Simulation summary

compound & symmetry & system & method & remark & result \\
\hline
Ga3BN2As2 & P1 & - & MS-PBEl & doubtful: the average over energy may be far from the value at the Fermi level itself, and can even change the other way & electronic density of states near the Fermi level (within about 0.4 eV) 0.058 states/eV per atom \\
Ba$_{2}$ScPd$_{4}$Sn$_{3}$ & P$\bar{4}$m2 & neutral vacant palladium site (site 3 of 3), 30-atom simulation cell, with respect to the elemental phases & DFT (r2SCAN) & - & formation energy E$_{f}$ 1.88 eV \\
SrMg$_{2}$As$_{2}$ & P$\bar{3}$m1 & (11$\bar{2}$0) face, 13.2 Å thick film & vdW-DF-cx & - & ionisation energy 4.05 eV \\
ordered Cs$_{2}$SnBr$_{1.5}$Cl$_{0.5}$I$_{2}$ & C2/m & - & DFT-PBEsol & - & formation energy -1.44 eV per atom \\
Zr2Ir6B & P4/mmm & - & DFT (r2SCAN) & - & lattice constant a 4.081 Å; c-axis length 7.967 Å \\
Ag$_{2}$GeSbS$_{4}$ & Pmn2$_{1}$ & arsenic at the sulfur position (site 2 of 3), 1 in every 16 substituted & hybrid DFT (HSE06) & doubtful: the cells may differ in a second way, such as a distortion that only some of them made, so their differences needn't come from the stated change & electronic density of states near the Fermi level (within about 0.4 eV) 0.123 states/eV per atom \\
ScAlTiO$_{5}$ & Cmc2$_{1}$ & fluorine at the oxygen position (site 4 of 5), 1 in every 30 substituted & DFT-PBEsol & - & total spin magnetic moment of the cell 1 Bohr magnetons; maximum local spin moment 0.423 Bohr magnetons \\
Rh4Ni2In2BC & I4/mmm & - & DFT (r2SCAN) & - & volumetric mass density 9.967 g/cm³; mean nearest-neighbour (NN) spacing 2.144 Å; lattice constant a 5.795 Å; c-axis length 7.754 Å; mean nearest-neighbour (NN) distance of boron for a coordination number of 6 2.037 Å; mean nearest-neighbour (NN) distance of carbon for a coordination number of 6 1.987 Å \\
Sc4AgZn2In & R-3m & Al substituting for Zn, 1 in 8 & HSE12s & - & electronic density of states near the Fermi level (within about 0.4 eV) 0.541 states/eV per atom \\
VAlF5 & Immm & (001) surface, 7.6 Å film & r2SCAN+D3(BJ)-ATM & - & electron affinity (EA) 4.46 eV \\
NiSi$_{2}$P$_{3}$ & Imm2 & (1 0 0) face, 7.0 Å thick film & r2SCAN+rVV10 & - & electron affinity (EA) 5.42 eV \\
LaNi2SnP & P4/nmm & - & hybrid DFT (HSE06) & - & electronic density of states near the Fermi level (within about 0.2 eV) 0.453 states/eV per atom \\